B3LYP-D4/C-PCM predicts that the second intermediate in the aqueous cleavage of the Ge-N bond of GeF3-NHGe(OH)3 (a cluster model of the oxidised surface of a nitride of Ge) by F⁻ (3 further explicit waters, etchant at 1 mol/L, associative path; at this point: adduct) has a Ge–N distance to the leaving group of 1.921 Å, a new Ge–O bond length of 2.032 Å and an angle of the new bond relative to the bond to the leaving group of 90 deg.